Relaxed structures from a DFT study of the reaction C6H13S* + H2 → HexSH + H* at a full inhibitor layer of hexanethiol (bound by HexSH → C6H13S* + ½ H2; 5.6 per nm²) on bare TiN(100)

They can include metastable forms and reference structures, such as a clean host or a free molecule. Learned potentials proposed many of the starting structures, and made any amorphous part.

A slab (C60H132N80S10Ti80), relaxed in r2SCAN+rVV10 with the first 80 atoms held:
362
Lattice="13.3585 0 0 0 13.3585 0 0 0 32.5" pbc="T T F"
N 0 0 6
N 6.679 0 6
Ti 4.676 0.668 6
Ti 11.355 0.668 6
N 2.672 1.336 6
N 9.351 1.336 6
Ti 0.668 2.004 6
Ti 7.347 2.004 6
N 5.343 2.672 6
N 12.023 2.672 6
Ti 3.34 3.34 6
Ti 10.019 3.34 6
N 1.336 4.008 6
N 8.015 4.008 6
Ti 6.011 4.676 6
Ti 12.691 4.676 6
N 4.008 5.343 6
N 10.687 5.343 6
Ti 2.004 6.011 6
Ti 8.683 6.011 6
N 0 6.679 6
N 6.679 6.679 6
Ti 4.676 7.347 6
Ti 11.355 7.347 6
N 2.672 8.015 6
N 9.351 8.015 6
Ti 0.668 8.683 6
Ti 7.347 8.683 6
N 5.343 9.351 6
N 12.023 9.351 6
Ti 3.34 10.019 6
Ti 10.019 10.019 6
N 1.336 10.687 6
N 8.015 10.687 6
Ti 6.011 11.355 6
Ti 12.691 11.355 6
N 4.008 12.023 6
N 10.687 12.023 6
Ti 2.004 12.691 6
Ti 8.683 12.691 6
Ti 0 0 8.112
Ti 6.679 0 8.112
N 4.676 0.668 8.112
N 11.355 0.668 8.112
Ti 2.672 1.336 8.112
Ti 9.351 1.336 8.112
N 0.668 2.004 8.112
N 7.347 2.004 8.112
Ti 5.343 2.672 8.112
Ti 12.023 2.672 8.112
N 3.34 3.34 8.112
N 10.019 3.34 8.112
Ti 1.336 4.008 8.112
Ti 8.015 4.008 8.112
N 6.011 4.676 8.112
N 12.691 4.676 8.112
Ti 4.008 5.343 8.112
Ti 10.687 5.343 8.112
N 2.004 6.011 8.112
N 8.683 6.011 8.112
Ti 0 6.679 8.112
Ti 6.679 6.679 8.112
N 4.676 7.347 8.112
N 11.355 7.347 8.112
Ti 2.672 8.015 8.112
Ti 9.351 8.015 8.112
N 0.668 8.683 8.112
N 7.347 8.683 8.112
Ti 5.343 9.351 8.112
Ti 12.023 9.351 8.112
N 3.34 10.019 8.112
N 10.019 10.019 8.112
Ti 1.336 10.687 8.112
Ti 8.015 10.687 8.112
N 6.011 11.355 8.112
N 12.691 11.355 8.112
Ti 4.008 12.023 8.112
Ti 10.687 12.023 8.112
N 2.004 12.691 8.112
N 8.683 12.691 8.112
Ti 4.686 0.671 10.22
Ti 11.345 0.658 10.237
Ti 0.679 2.002 10.214
Ti 7.336 1.994 10.24
Ti 3.324 3.33 10.239
Ti 10.022 3.346 10.221
Ti 6.021 4.68 10.222
Ti 12.678 4.673 10.236
Ti 2.014 6.016 10.222
Ti 8.668 6.006 10.232
Ti 4.66 7.338 10.233
Ti 11.364 7.354 10.222
Ti 0.654 8.675 10.235
Ti 7.359 8.689 10.223
Ti 3.352 10.025 10.222
Ti 10.008 10.015 10.236
Ti 6 11.348 10.233
Ti 12.706 11.363 10.224
Ti 1.992 12.684 10.232
Ti 8.695 12.699 10.228
N 13.356 0.005 10.265
N 2.676 1.325 10.276
N 9.347 1.345 10.277
N 5.337 2.679 10.267
N 12.026 2.663 10.267
N 1.328 4.015 10.265
N 8.015 3.998 10.265
N 4.009 5.331 10.268
N 10.68 5.352 10.266
N 0.003 6.67 10.267
N 6.671 6.688 10.265
N 2.664 8.023 10.265
N 9.354 8.007 10.268
N 5.347 9.34 10.267
N 12.017 9.36 10.266
N 1.341 10.676 10.269
N 8.01 10.695 10.265
N 4.002 12.029 10.264
N 10.692 12.013 10.273
N 6.684 13.349 10.272
N 4.729 0.7 12.246
N 0.708 2.035 12.239
N 10.076 3.373 12.249
N 11.313 0.648 12.318
N 7.28 1.971 12.303
Ti 12.037 2.642 12.327
N 3.265 3.305 12.297
N 12.62 4.647 12.287
N 6.067 4.706 12.256
N 2.061 6.039 12.257
N 8.611 5.981 12.286
N 4.603 7.313 12.286
N 11.412 7.376 12.259
N 0.598 8.65 12.288
N 7.405 8.712 12.261
N 3.399 10.047 12.257
N 9.95 9.988 12.291
N 5.941 11.32 12.284
N 12.754 11.386 12.258
N 1.949 12.658 12.3
N 8.742 12.724 12.265
Ti 0.006 0.015 12.404
Ti 2.68 1.305 12.38
Ti 9.343 1.37 12.394
Ti 5.332 2.691 12.377
Ti 1.323 4.03 12.373
Ti 8.021 3.991 12.37
Ti 4.019 5.317 12.371
Ti 10.674 5.368 12.372
Ti 0.01 6.654 12.371
Ti 6.667 6.703 12.372
Ti 2.661 8.035 12.372
Ti 9.363 7.994 12.372
Ti 5.356 9.328 12.368
Ti 12.015 9.37 12.376
Ti 1.353 10.664 12.372
Ti 8.009 10.701 12.375
Ti 4.006 12.039 12.381
Ti 10.708 12.008 12.367
Ti 6.696 13.333 12.372
S 3.735 0.023 14.527
S 8.924 2.842 14.511
S 4.924 4.081 14.511
S 0.903 5.422 14.507
S 10.243 6.771 14.511
S 6.236 8.091 14.509
S 2.25 9.426 14.505
S 11.624 10.742 14.508
S 7.593 12.04 14.513
S 13.289 1.281 14.588
H 10.14 0.545 14.899
H 9.686 13.31 14.957
H 2.745 3.241 15.145
H 12.065 4.609 15.115
H 8.049 5.974 15.138
H 4.045 7.28 15.135
H 6.777 1.957 15.187
H 0.069 8.609 15.153
H 9.454 9.921 15.192
H 5.454 11.211 15.275
H 1.692 12.422 15.378
C 13.012 4.753 15.648
C 7.735 2.131 15.69
C 3.694 3.403 15.667
C 8.997 6.121 15.667
C 4.995 7.424 15.662
C 1.022 8.762 15.671
C 10.418 10.068 15.692
C 6.437 11.355 15.736
H 11.713 13.191 15.709
C 2.674 12.642 15.809
C 12.517 0.486 16.034
H 8.133 1.155 15.983
H 4.064 2.423 15.976
H 0.006 3.767 15.955
H 9.347 5.137 15.982
H 5.349 6.436 15.966
H 1.382 7.779 15.982
H 10.784 9.081 15.985
H 6.819 10.367 16.004
H 3.128 11.683 16.074
H 3.091 5.275 16.526
H 12.424 6.632 16.502
H 8.408 8.002 16.519
H 4.399 9.293 16.53
H 0.404 10.628 16.529
H 13.279 13.197 16.474
H 11.37 2.228 16.567
H 7.115 3.977 16.589
H 9.799 11.914 16.594
H 5.854 13.194 16.676
H 1.969 1.074 16.758
C 12.831 5.675 16.844
C 7.56 3.029 16.905
C 3.51 4.322 16.865
C 8.82 7.047 16.86
C 4.823 8.34 16.864
C 0.856 9.689 16.866
C 10.28 10.98 16.902
C 2.56 0.191 17.026
C 6.356 12.262 16.955
C 12.036 1.505 17.054
H 3.558 0.558 17.295
H 8.549 3.264 17.319
H 4.494 4.544 17.297
H 0.457 5.887 17.279
H 9.806 7.263 17.289
H 5.81 8.564 17.283
H 1.846 9.94 17.263
H 11.279 11.248 17.265
H 7.373 12.535 17.264
H 12.897 2.075 17.424
H 1.629 3.496 17.525
H 10.939 4.87 17.506
H 6.931 6.248 17.534
H 5.712 2.153 17.592
H 2.949 7.521 17.556
H 12.371 8.843 17.604
H 8.48 10.093 17.691
H 4.634 11.301 17.827
H 10.391 0.384 17.862
C 2.621 3.714 17.943
C 11.932 5.082 17.923
C 7.93 6.45 17.944
C 6.705 2.392 17.995
C 3.949 7.732 17.955
C 0.017 9.074 17.98
C 9.489 10.347 18.039
H 0.992 12.396 17.967
C 5.643 11.604 18.13
C 11.312 0.852 18.227
H 12.339 4.115 18.236
H 8.333 5.476 18.244
H 4.365 6.762 18.25
C 1.949 12.853 18.238
H 7.15 1.435 18.292
H 3.037 2.749 18.251
H 0.457 8.112 18.271
H 9.958 9.396 18.32
H 6.166 10.676 18.394
H 2.595 12.02 18.543
H 11.928 0.037 18.631
H 11.361 6.945 18.846
H 10.408 2.673 18.938
H 6.116 4.241 18.925
H 2.039 5.57 18.871
H 7.365 8.302 18.889
H 3.362 9.574 18.906
H 12.77 10.906 18.934
H 8.862 12.166 19.001
H 4.979 0.042 19.109
H 1.092 1.264 19.105
C 11.798 5.984 19.143
C 6.556 3.282 19.221
C 2.475 4.609 19.167
C 7.807 7.34 19.174
C 3.831 8.622 19.186
C 13.27 9.968 19.208
C 10.975 1.827 19.347
C 9.395 11.244 19.266
C 1.732 0.43 19.42
C 5.553 12.5 19.358
H 12.801 6.218 19.524
H 8.812 7.573 19.548
H 4.836 8.878 19.544
H 0.919 10.252 19.537
H 7.554 3.52 19.614
H 3.474 4.842 19.56
H 10.403 11.558 19.563
H 6.559 12.851 19.625
H 2.691 0.882 19.71
H 11.905 2.253 19.746
H 4.727 2.407 19.928
H 0.646 3.728 19.872
H 9.974 5.116 19.875
H 5.987 6.472 19.913
H 2.042 7.714 19.953
H 11.526 9.021 20.025
H 9.243 0.796 20.076
H 7.705 10.249 20.132
C 5.718 2.658 20.328
C 1.635 3.985 20.274
C 10.97 5.368 20.262
C 6.987 6.715 20.294
C 3.04 7.984 20.32
H 3.946 11.414 20.274
H 0.164 12.639 20.319
C 12.523 9.32 20.366
C 8.699 10.583 20.448
C 10.182 1.19 20.48
H 6.172 1.707 20.626
H 2.093 3.038 20.575
H 11.426 4.418 20.558
H 7.44 5.759 20.578
H 3.519 7.041 20.604
H 13.034 8.391 20.644
C 4.923 11.814 20.563
C 1.106 13.104 20.626
H 9.245 9.673 20.722
H 5.53 10.944 20.84
H 10.734 0.321 20.859
H 1.754 12.281 20.953
H 1 5.828 21.235
H 10.358 7.215 21.231
H 9.308 3.007 21.283
H 5.087 4.5 21.291
H 6.382 8.553 21.282
H 2.398 9.812 21.3
H 11.867 11.142 21.346
H 8.017 12.398 21.423
H 4.138 0.236 21.522
H 0.177 1.501 21.497
C 1.475 4.879 21.496
C 10.832 6.264 21.485
C 6.86 7.6 21.526
C 2.905 8.875 21.547
C 9.878 2.141 21.629
C 5.562 3.55 21.551
C 12.394 10.215 21.59
C 8.566 11.484 21.667
C 0.843 0.686 21.794
C 4.756 12.727 21.77
H 2.445 5.11 21.943
H 11.81 6.491 21.918
H 6.534 3.782 21.995
H 7.841 7.826 21.951
H 3.885 9.131 21.958
H 0.017 10.49 21.984
H 9.546 11.783 22.047
H 10.798 2.515 22.086
H 5.721 13.101 22.121
H 1.771 1.136 22.159
H 4.951 3.07 22.319
H 0.862 4.398 22.262
H 10.227 5.788 22.261
H 6.262 7.118 22.302
H 2.328 8.384 22.333
H 9.295 1.647 22.409
H 11.839 9.719 22.389
H 8.033 10.981 22.476
H 0.377 0.161 22.63
H 4.279 12.204 22.601

A slab (C60H130N80S10Ti80), relaxed in r2SCAN+rVV10 with the first 80 atoms held:
360
Lattice="13.3585 0 0 0 13.3585 0 0 0 32.5" pbc="T T F"
N 0 0 6
N 6.679 0 6
Ti 4.676 0.668 6
Ti 11.355 0.668 6
N 2.672 1.336 6
N 9.351 1.336 6
Ti 0.668 2.004 6
Ti 7.347 2.004 6
N 5.343 2.672 6
N 12.023 2.672 6
Ti 3.34 3.34 6
Ti 10.019 3.34 6
N 1.336 4.008 6
N 8.015 4.008 6
Ti 6.011 4.676 6
Ti 12.691 4.676 6
N 4.008 5.343 6
N 10.687 5.343 6
Ti 2.004 6.011 6
Ti 8.683 6.011 6
N 0 6.679 6
N 6.679 6.679 6
Ti 4.676 7.347 6
Ti 11.355 7.347 6
N 2.672 8.015 6
N 9.351 8.015 6
Ti 0.668 8.683 6
Ti 7.347 8.683 6
N 5.343 9.351 6
N 12.023 9.351 6
Ti 3.34 10.019 6
Ti 10.019 10.019 6
N 1.336 10.687 6
N 8.015 10.687 6
Ti 6.011 11.355 6
Ti 12.691 11.355 6
N 4.008 12.023 6
N 10.687 12.023 6
Ti 2.004 12.691 6
Ti 8.683 12.691 6
Ti 0 0 8.112
Ti 6.679 0 8.112
N 4.676 0.668 8.112
N 11.355 0.668 8.112
Ti 2.672 1.336 8.112
Ti 9.351 1.336 8.112
N 0.668 2.004 8.112
N 7.347 2.004 8.112
Ti 5.343 2.672 8.112
Ti 12.023 2.672 8.112
N 3.34 3.34 8.112
N 10.019 3.34 8.112
Ti 1.336 4.008 8.112
Ti 8.015 4.008 8.112
N 6.011 4.676 8.112
N 12.691 4.676 8.112
Ti 4.008 5.343 8.112
Ti 10.687 5.343 8.112
N 2.004 6.011 8.112
N 8.683 6.011 8.112
Ti 0 6.679 8.112
Ti 6.679 6.679 8.112
N 4.676 7.347 8.112
N 11.355 7.347 8.112
Ti 2.672 8.015 8.112
Ti 9.351 8.015 8.112
N 0.668 8.683 8.112
N 7.347 8.683 8.112
Ti 5.343 9.351 8.112
Ti 12.023 9.351 8.112
N 3.34 10.019 8.112
N 10.019 10.019 8.112
Ti 1.336 10.687 8.112
Ti 8.015 10.687 8.112
N 6.011 11.355 8.112
N 12.691 11.355 8.112
Ti 4.008 12.023 8.112
Ti 10.687 12.023 8.112
N 2.004 12.691 8.112
N 8.683 12.691 8.112
Ti 4.687 0.673 10.223
Ti 11.342 0.661 10.235
Ti 0.679 2.009 10.223
Ti 7.334 1.997 10.235
Ti 3.326 3.333 10.235
Ti 10.03 3.345 10.223
Ti 6.023 4.681 10.223
Ti 12.678 4.668 10.235
Ti 2.015 6.016 10.223
Ti 8.669 6.005 10.236
Ti 4.662 7.34 10.235
Ti 11.366 7.353 10.223
Ti 0.655 8.676 10.236
Ti 7.358 8.689 10.223
Ti 3.351 10.025 10.223
Ti 10.006 10.012 10.235
Ti 5.998 11.347 10.235
Ti 12.702 11.36 10.223
Ti 1.991 12.683 10.235
Ti 8.694 12.696 10.223
N 13.352 0.008 10.266
N 2.675 1.326 10.269
N 9.345 1.344 10.266
N 5.337 2.68 10.266
N 12.027 2.662 10.269
N 1.33 4.016 10.266
N 8.019 3.998 10.269
N 4.011 5.333 10.269
N 10.681 5.352 10.266
N 0.004 6.669 10.269
N 6.673 6.688 10.266
N 2.666 8.023 10.266
N 9.355 8.005 10.268
N 5.347 9.341 10.269
N 12.017 9.359 10.266
N 1.34 10.677 10.269
N 8.009 10.695 10.266
N 4.001 12.031 10.266
N 10.691 12.013 10.269
N 6.683 13.348 10.269
N 11.287 0.636 12.293
N 4.734 0.698 12.257
N 0.727 2.034 12.257
N 7.279 1.972 12.293
N 3.272 3.308 12.294
N 10.078 3.37 12.256
N 12.623 4.643 12.293
N 6.07 4.706 12.256
N 2.062 6.042 12.257
N 8.615 5.98 12.293
N 4.607 7.315 12.293
N 11.413 7.377 12.257
N 0.6 8.651 12.292
N 7.406 8.713 12.257
N 3.398 10.049 12.258
N 9.951 9.987 12.292
N 5.943 11.323 12.292
N 12.75 11.385 12.258
N 1.936 12.659 12.292
N 8.742 12.721 12.257
Ti 13.35 0.022 12.375
Ti 2.686 1.314 12.372
Ti 9.342 1.359 12.375
Ti 12.037 2.649 12.371
Ti 5.335 2.694 12.375
Ti 1.327 4.031 12.375
Ti 8.029 3.985 12.371
Ti 4.022 5.32 12.372
Ti 10.678 5.367 12.376
Ti 0.014 6.656 12.371
Ti 6.67 6.703 12.375
Ti 2.663 8.038 12.375
Ti 9.365 7.992 12.371
Ti 5.357 9.328 12.372
Ti 12.014 9.374 12.375
Ti 1.35 10.664 12.372
Ti 8.006 10.709 12.374
Ti 3.999 12.045 12.375
Ti 10.701 12.001 12.372
Ti 6.694 13.336 12.372
S 3.595 0.081 14.512
S 12.946 1.417 14.513
S 8.939 2.753 14.513
S 4.933 4.088 14.513
S 0.925 5.425 14.513
S 10.274 6.76 14.514
S 6.264 8.097 14.513
S 2.256 9.433 14.513
S 11.608 10.768 14.512
S 7.601 12.104 14.512
H 10.764 0.609 15.165
H 6.756 1.946 15.165
H 2.75 3.282 15.166
H 12.102 4.616 15.167
H 8.091 5.952 15.165
H 4.08 7.291 15.163
H 0.071 8.627 15.163
H 9.424 9.962 15.163
H 5.418 11.298 15.166
H 1.412 12.633 15.167
C 11.72 0.751 15.681
C 7.713 2.088 15.681
C 3.707 3.423 15.682
C 13.058 4.759 15.682
C 9.046 6.095 15.682
C 5.035 7.433 15.68
C 1.027 8.769 15.68
C 10.38 10.103 15.68
C 6.375 11.439 15.681
C 2.369 12.774 15.682
H 8.068 1.1 15.982
H 4.061 2.435 15.983
H 0.055 3.771 15.984
H 9.401 5.107 15.984
H 5.389 6.445 15.982
H 1.381 7.782 15.983
H 10.734 9.115 15.981
H 6.729 10.451 15.982
H 2.724 11.786 15.983
H 12.075 13.122 15.982
H 8.478 7.973 16.55
H 4.468 9.311 16.548
H 0.459 10.648 16.547
H 9.811 11.981 16.55
H 1.803 1.293 16.553
H 11.15 2.628 16.552
H 7.14 3.963 16.552
H 3.134 5.299 16.553
H 12.487 6.635 16.553
H 5.808 13.317 16.551
C 2.214 0.334 16.884
C 11.563 1.67 16.883
C 7.556 3.006 16.883
C 3.55 4.342 16.884
C 12.901 5.678 16.884
C 8.888 7.014 16.883
C 4.877 8.352 16.881
C 0.869 9.689 16.881
C 10.223 11.022 16.881
C 6.22 12.358 16.883
H 3.208 0.543 17.301
H 12.556 1.88 17.3
H 8.549 3.219 17.298
H 4.543 4.555 17.299
H 0.535 5.889 17.302
H 9.879 7.222 17.303
H 5.869 8.56 17.301
H 1.861 9.898 17.3
H 11.215 11.231 17.3
H 7.213 12.567 17.299
H 9.678 0.883 17.577
H 5.674 2.214 17.581
H 1.668 3.549 17.58
H 11.016 4.89 17.577
H 6.998 6.231 17.569
H 2.988 7.57 17.568
H 12.338 8.908 17.57
H 8.335 10.239 17.573
H 4.333 11.575 17.577
H 0.328 12.908 17.577
C 10.684 1.072 17.975
C 6.68 2.407 17.977
C 2.674 3.743 17.977
C 12.021 5.08 17.976
C 8.002 6.419 17.971
C 3.992 7.758 17.97
C 13.343 9.095 17.97
C 9.34 10.426 17.972
C 5.339 11.763 17.974
C 1.334 13.097 17.976
H 11.082 0.093 18.264
H 7.082 1.429 18.266
H 3.075 2.765 18.267
H 12.42 4.101 18.266
H 8.398 5.439 18.263
H 4.387 6.777 18.261
H 0.38 8.114 18.261
H 9.736 9.445 18.261
H 5.735 10.782 18.264
H 1.731 12.117 18.266
H 4.828 0.266 18.929
H 0.818 1.6 18.929
H 10.164 2.931 18.93
H 6.156 4.265 18.931
H 2.152 5.603 18.929
H 11.505 6.942 18.928
H 7.486 8.282 18.922
H 3.477 9.62 18.921
H 12.829 10.956 18.924
H 8.827 12.287 18.927
C 1.234 0.625 19.21
C 10.585 1.958 19.209
C 6.58 3.293 19.211
C 2.571 4.63 19.21
C 11.919 5.966 19.21
C 7.899 7.306 19.205
C 3.891 8.645 19.203
C 13.244 9.981 19.205
C 9.242 11.312 19.207
C 5.242 12.649 19.209
H 2.246 0.829 19.586
H 11.596 2.166 19.583
H 7.591 3.504 19.584
H 3.582 4.838 19.587
H 12.929 6.168 19.591
H 8.91 7.509 19.586
H 4.902 8.847 19.583
H 0.896 10.184 19.582
H 10.254 11.514 19.584
H 6.253 12.85 19.586
H 8.747 1.129 19.947
H 4.745 2.458 19.949
H 0.731 3.802 19.942
H 10.071 5.148 19.934
H 6.052 6.488 19.93
H 2.045 7.825 19.931
H 11.399 9.16 19.935
H 7.398 10.492 19.938
H 3.397 11.83 19.941
H 12.749 13.163 19.942
C 0.396 0.017 20.326
C 9.753 1.347 20.328
C 5.749 2.68 20.33
C 1.735 4.02 20.327
C 11.075 5.359 20.323
C 7.056 6.7 20.318
C 3.05 8.038 20.318
C 12.405 9.373 20.32
C 8.403 10.704 20.323
C 4.402 12.041 20.325
H 10.184 0.38 20.607
H 6.184 1.714 20.609
H 2.165 3.053 20.608
H 11.498 4.389 20.603
H 7.48 5.73 20.598
H 3.474 7.068 20.598
H 12.83 8.403 20.599
H 8.828 9.733 20.6
H 4.827 11.071 20.603
H 0.822 12.405 20.604
H 3.852 0.532 21.324
H 13.206 1.867 21.323
H 9.194 3.195 21.324
H 5.181 4.525 21.325
H 1.171 5.868 21.32
H 10.523 7.21 21.317
H 6.505 8.551 21.313
H 2.499 9.89 21.312
H 11.855 11.223 21.317
H 7.855 12.553 21.322
C 0.292 0.898 21.563
C 9.646 2.229 21.564
C 5.639 3.562 21.566
C 1.624 4.903 21.562
C 10.966 6.24 21.559
C 6.948 7.581 21.555
C 2.942 8.92 21.554
C 12.298 10.253 21.558
C 8.3 11.583 21.561
C 4.298 12.922 21.563
H 1.279 1.089 21.995
H 10.632 2.427 21.993
H 6.625 3.766 21.993
H 2.609 5.103 21.993
H 11.95 6.43 21.996
H 7.932 7.77 21.991
H 3.927 9.109 21.99
H 13.284 10.443 21.991
H 9.286 11.772 21.993
H 5.285 13.113 21.993
H 13.035 0.429 22.334
H 9.034 1.758 22.337
H 5.032 3.088 22.34
H 1.013 4.431 22.335
H 10.346 5.772 22.327
H 6.328 7.113 22.323
H 2.322 8.452 22.323
H 11.68 9.785 22.327
H 7.683 11.114 22.331
H 3.684 12.452 22.334
